| Compound | Space group | Case | Functional | Remark | Result |
|---|---|---|---|---|---|
| Ba2NF | No. 166 | - | DFT-PBEsol | - | minimum optical phonon frequency ω_min at the Γ point (imaginary modes negative) 42.01 cm⁻¹ |
| MgGeN2 | No. 156 | (0001) in-plane biaxial strain of +1.5% | PBEsol on HSE06 bands+SOC | doubtful | directionally averaged electron mobility in the plane of the applied strain at T = 300 K 562.1 cm²/(V s) |
| TiSb2 | No. 140 | (001) in-plane biaxial strain of +1% | DFT-PBEsol | doubtful | phonon-limited in-plane resistivity ρab at 300 K 57.25 uOhm cm; c-axis resistivity due to electron-phonon scattering at 300 K 38.26 uOhm cm; λe-ph 0.102; electronic mean free path at T = 300 K 16.73 nm |
| NbVN2 | No. 187 | - | DFT-r2SCAN | - | intrinsic resistivity at 300 K 22.1 uOhm cm |